Simulation summary

When zinc-blende SnC is calculated with PET-OMAD-S (machine-learned potential), the atomic volume is 15.9 Å³/atom.

When Cs2LiInCl6 in R-3m is calculated with HSE06@PBE, the calculated band gap is 4.74 eV.

We ran DFT (PBE) on a (11-20)-oriented TiNbC surface in P3m1, trigonal (7.7 Å thick) and found that its mean density of states in a window of roughly ±0.2 eV centred on EF is 0.842 states/eV per atom.

When the neutral point defect Pt(Cu) in PtCuAl4 in P4/mmm, tetragonal (supercell size: 24 atoms, reference: pure elements) is calculated with DFT (PBEsol), the defect formation enthalpy ΔHf is -2.11 eV.

When a (010)-oriented TiNbO4 surface in Cmmm, orthorhombic (13.6 Å thick) is calculated with SevenNet-0 (machine-learned potential), the surface energy per unit area is 0.53 J m⁻².

When HfMoN2 in P-6 is calculated with DFT (PBE), the mean density of states in a window of roughly ±0.4 eV centred on EF is 0.207 states/eV per atom.

We ran GFN1-xTB (tight binding) on Si4Ge3C in Cm, monoclinic and found that its calculated band gap is 0.00 eV.

When a freestanding sheet of ZrSe3 is calculated with r2SCAN meta-GGA, the VBM depth below vacuum is 5.67 eV.

When a sheet of Mo3S4Se2 is calculated with RPBE, the electron affinity χ is 3.81 eV.

When YIn2Ga9N12 in P1, triclinic is calculated with HSE06@PBE, the calculated band gap is 2.27 eV.

When TaNiB2 in Pnma, orthorhombic is calculated with MACE-MPA-0 (machine-learned potential), the heat of formation is -0.65 eV per atom.

We ran HSE06@PBE on a sheet of PbBr2 in P3m1 (1 layer) and found that its electron affinity χ is 3.94 eV.

When a (11-20)-oriented β-MoB2 surface in R-3m, rhombohedral (6.0 Å thick) is calculated with DFT (PBEsol), the mean density of states in a window of roughly ±0.2 eV centred on EF is 0.455 states/eV per atom.

When a (110)-oriented zinc-blende ScN surface in F-43m, cubic (8.6 Å thick) is calculated with r2SCAN+rVV10, the VBM depth below vacuum is 3.73 eV.

We ran DFT (PBE) on a (11-20)-oriented BaHgO2 surface in R-3m, rhombohedral (4.2 Å thick) and found that its ⟨dNN⟩ is 2.119 angstrom, its slab thickness between the outermost nuclei is 1.947 angstrom and its shortest interatomic distance is 1.981 angstrom.

We ran HSE06@PBE on PbSiCl6 in C2 and found that its calculated band gap is 4.42 eV.